r2SCAN+SOC + Boltzmann transport with a constant mean free path run on Li₂AuSn₂ (No. 141), r2SCAN structure (remark: not checked against measurements) finished: transverse orbital magnetoresistance Δρ/ρ (averaged over three axes, with field times mean free path at 100 T nm) = 2.0 %, transverse orbital magnetoresistance Δρ/ρ (averaged over three axes, with field times mean free path at 1000 T nm) = 44 %, longitudinal orbital magnetoresistance Δρ/ρ (averaged over three axes, with field times mean free path at 100 T nm) = 0.61 %, longitudinal orbital magnetoresistance Δρ/ρ (averaged over three axes, with field times mean free path at 1000 T nm) = 13 %
r2SCAN+SOC + Boltzmann transport with a constant mean free path run on BaNb₇O₉ (No. 123), r2SCAN structure (remark: not checked against measurements) finished: transverse orbital magnetoresistance Δρ/ρ (averaged over three axes, with field times mean free path at 100 T nm) = 1.8 %, transverse orbital magnetoresistance Δρ/ρ (averaged over three axes, with field times mean free path at 1000 T nm) = 68 %, longitudinal orbital magnetoresistance Δρ/ρ (averaged over three axes, with field times mean free path at 100 T nm) = 0.72 %, longitudinal orbital magnetoresistance Δρ/ρ (averaged over three axes, with field times mean free path at 1000 T nm) = 12 %